Computed values

PBE0-D3(BJ)/SMD//B3LYP-D4 run on reaction of the NH2O⁻ ion with GeH2(SiH3)-H (a cluster model of SiGe) in water that breaks the Ge-H bond, plus 3 explicit H2O, etchant conc. 1 M, proceeding associatively (remark: this method missed its lab check; in ωB97M-V/SMD it lies below a neighboring minimum, so is no barrier from that side) finished: ΔG_TS1 relative to the sum of the isolated reactants (Ge–O bond making, T = 25 °C) = 80.3 kJ/mol
LC-ωPBE-D3(BJ)/SMD//B3LYP-D4 run on the aqueous cleavage of the Si-N bond of SiF2-NH in the ring SiF2NH(SiH2NH) (a cluster model of silicon nitride) by HF with H3O⁺, 3 further explicit waters, etchant at 1 mol/L, its parts already together, associative path (remark: this method missed its lab check; in ωB97M-V/SMD it lies below a neighboring minimum, so is no barrier from that side) finished: Gibbs energy of activation for TS1 measured from the separated reactants (Si-F formation and H transfer, 25 °C) = 30.1 kJ/mol
ωB97M-V/SMD//B3LYP-D4 run on wet-chemical scission of the germanium silicate model compound GeF3–OSi(OH)3 at its Ge–O linkage by HF combined with H3O⁺ in aqueous medium, reactants plus 3 explicit H2O, preformed etchant complex conc. 1 M, associative mechanism (remark: this method missed its lab check; no saddle was found, so a constrained structure stands in for it) finished: Gibbs energy of activation for TS1 measured from the separated reactants (Ge-F formation and H transfer, 25 °C) = 28.7 kJ/mol
r²SCAN-D4/SMD//B3LYP-D4 run on Si-N bond breaking by acid hydrolysis (H3O⁺, aqueous) in the SiF3-NHSi(CH3)3 cluster model of SiCN, plus 3 explicit H2O, etchant conc. 1 M, proceeding associatively (remark: this method missed its lab check; in ωB97M-V/SMD it lies below a neighboring minimum, so is no barrier from that side; probably too high, as the hydronium must stay beside the bond) finished: ΔG_TS1 relative to the sum of the isolated reactants (Si–O bond making, T = 25 °C) = 46.6 kJ/mol, ΔG of TS2 vs. separated reactants (H transfer, 25 °C) = 41.0 kJ/mol
DLPNO-CCSD(T)/CBS//B3LYP-D4 plus ωB97M-V/SMD solvation run on aqueous cleavage of the Si-Si bond of Si(OSiH3)(SiH3)(OH)-SiH3 (a cluster model of silicon with oxygen) by F⁻, plus 3 explicit H2O, etchant conc. 1 M, proceeding associatively (remark: this method missed its lab check; no saddle was found, so a constrained structure stands in for it; in ωB97M-V/SMD it lies below a neighboring minimum, so is no barrier from that side) finished: ΔG_TS1 relative to the sum of the isolated reactants (Si–F bond making, T = 25 °C) = 28.5 kJ/mol
r²SCAN-D4/SMD//B3LYP-D4 run on breaking of the Si-O bond in a cluster model of SiO2, SiF3-OSiH3, on reaction with HF in the aqueous phase, plus 6 explicit H2O, etchant conc. 1 M, proceeding associatively (remark: this method missed its lab check; no saddle was found, so a constrained structure stands in for it) finished: ΔG_TS1 relative to the sum of the isolated reactants (Si–F bond making, T = 25 °C) = 25.3 kJ/mol
r²SCAN-D4/SMD//B3LYP-D4 run on the aqueous cleavage of the Si-Ge bond of Si(OSiH3)2(GeH3)-GeH3 (a cluster model of SiGe under its native oxide) by F⁻, 3 further explicit waters, etchant at 1 mol/L, associative path (remark: this method missed its lab check) finished: ΔG_TS1 relative to the sum of the isolated reactants (Si–F bond making, T = 25 °C) = 32.5 kJ/mol
ωB97M-V/C-PCM//B3LYP-D4 run on Zr–N bond cleavage in ZrF3-NHZr(OH)3 (a cluster model of an oxidized zirconium nitride surface) by HCl in aqueous solution, explicit solvation by 3 extra waters, 1 molar etchant in preassociated form, bond from metal to entering group formed first (remark: this method missed its lab check; includes the metal's uptake of water; the metal may hold too few waters; forms with a further bridge, which can be much lower, were left out) finished: ΔG_TS1 relative to the sum of the isolated reactants (Zr–Cl bond making, T = 25 °C) = -195.5 kJ/mol
ωB97M-V/SMD//B3LYP-D4 run on aqueous Ga–O cleavage reaction between NH2OH (reacting at its O site) and Ga(OH)2(H2O)-OGa(OH)2(H2O) (a molecular model of Ga2O3), 3 additional explicit water molecules, 1 M etchant, pathway in which the metal first binds the incoming group (remark: this method missed its lab check; includes the metal's uptake of water; the metal may hold too few waters; forms with a further bridge, which can be much lower, were left out) finished: Gibbs energy of activation for TS1 measured from the separated reactants (Ga-O formation and H transfer, 25 °C) = 10.1 kJ/mol, relative Gibbs energy ΔG of the intermediate (bond uncleaved, incoming non-water group bound to the metal, 25 °C, separated reactants as zero) = -15.3 kJ/mol, ΔG‡(TS2) with respect to the separated reactants for Ga–O bond scission at 25 °C = 14.6 kJ/mol
LC-ωPBE-D3(BJ)/SMD//B3LYP-D4 run on Si-O bond breaking by acid hydrolysis (H3O⁺, aqueous) in the Si(OSiH3)F2-OSiH3 cluster model of SiO2, 1 extra explicit H2O, etchant concentration 1 mol/L, stepwise via adduct (remark: this method missed its lab check; in ωB97M-V/SMD it lies below a neighboring minimum, so is no barrier from that side; with so few waters the separated reactants lie too high, so the etchant seems too reactive) finished: ΔG_TS1 relative to the sum of the isolated reactants (Si–O bond making, T = 25 °C) = 89.7 kJ/mol
r²SCAN-D4/SMD//B3LYP-D4 run on aqueous cleavage of the Si-H bond in Si(SiH3)F2-H (Si cluster model) by HF with H3O⁺, reactants plus 3 explicit H2O, preformed etchant complex conc. 1 M, associative mechanism (remark: this method missed its lab check; in ωB97M-V/SMD it lies below a neighboring minimum, so is no barrier from that side) finished: Gibbs energy of activation for TS1 measured from the separated reactants (Si-F formation and H transfer, 25 °C) = 32.3 kJ/mol
ωB97M-V/C-PCM//B3LYP-D4 run on Ga(OH)2(H2O)-PH2 + H2O2 reaction in water (Ga–P bond oxidation, cluster model of GaP), multistep oxidation in 1 M etchant with 3 extra explicit solvent waters (remark: this method missed its lab check; includes the metal's uptake of water; the metal may hold too few waters) finished: first transition-state Gibbs energy referenced to infinitely separated reactants (gallium–oxygen bond formation and 2 hydrogen transfers, 25 °C) = 29.3 kJ/mol, relative Gibbs energy of intermediate 1 (bond intact, new group other than H2O on the metal center, 25 °C, separated reactants = 0) = -6.9 kJ/mol, ΔG of TS2 vs. separated reactants (H transfer, 25 °C) = 62.9 kJ/mol, ΔG of the second intermediate vs. separated reactants (bond intact, new ligand other than H2O on the metal, 25 °C) = 8.0 kJ/mol
ωB97M-V/SMD//B3LYP-D4 run on oxidative reaction of H2O2 with the Si–H bond of Si(GeH3)(SiH3)2–H (a molecular model of SiGe) in aqueous medium, multistep oxidation in 1 M etchant with 3 extra explicit solvent waters (remark: this method missed its lab check; in ωB97M-V/SMD it lies below a neighboring minimum, so is no barrier from that side) finished: first transition-state Gibbs energy referenced to infinitely separated reactants (silicon–oxygen bond formation and 2 hydrogen transfers, 25 °C) = 104.2 kJ/mol
DLPNO-CCSD(T)/CBS//B3LYP-D4 plus ωB97M-V/SMD solvation run on water-phase oxidation of Si-Si in the silicon model cluster SiHF2-SiH3 by H2O2 with the F⁻ anion, multi-step oxidation pathway, 3 extra explicit waters, 1 mol L⁻¹ pre-associated etchant (remark: this method missed its lab check; no saddle was found, so a constrained structure stands in for it) finished: ΔG_TS1 relative to the sum of the isolated reactants (Si–O bond making, T = 25 °C) = 19.1 kJ/mol
ωB97M-V/SMD//B3LYP-D4 run on the aqueous cleavage of the Si-N bond of SiF3-NHSiF3 (a cluster model of silicon nitride) by F⁻, 3 further explicit waters, etchant at 1 mol/L, associative path (remark: this method missed its lab check) finished: ΔG_TS1 relative to the sum of the isolated reactants (Si–F bond making, T = 25 °C) = 16.7 kJ/mol, relative Gibbs energy of intermediate 1 (adduct, 25 °C, separated reactants = 0) = -54.6 kJ/mol, ΔG of TS2 vs. separated reactants (Si–O formation, 25 °C) = -33.4 kJ/mol, relative Gibbs energy of the adduct INT2 (25 °C, separated reactants as zero) = -40.9 kJ/mol, TS3 Gibbs energy vs. free reactants (3 H transfers, 25 °C) = 2.4 kJ/mol, G(INT3, adduct) − G(separated reactants) at 25 °C = -51.1 kJ/mol
LC-ωPBE-D3(BJ)/SMD//B3LYP-D4 run on breaking of the Sc-O bond in a cluster model of Sc2O3, Sc(OH)F(H2O)-OSc(OH)2(H2O), on reaction with HCl in the aqueous phase, explicit solvation by 3 extra waters, 1 molar etchant in preassociated form, bond from metal to entering group formed first (remark: this method missed its lab check; includes the metal's uptake of water; the metal may hold too few waters; forms with a further bridge, which can be much lower, were left out) finished: ΔG_TS1 relative to the sum of the isolated reactants (Sc–Cl bond making, T = 25 °C) = -97.9 kJ/mol, relative Gibbs energy ΔG of the intermediate (bond uncleaved, incoming non-water group bound to the metal, 25 °C, separated reactants as zero) = -133.1 kJ/mol, ΔG‡(TS2) with respect to the separated reactants for Sc–O bond scission at 25 °C = -82.2 kJ/mol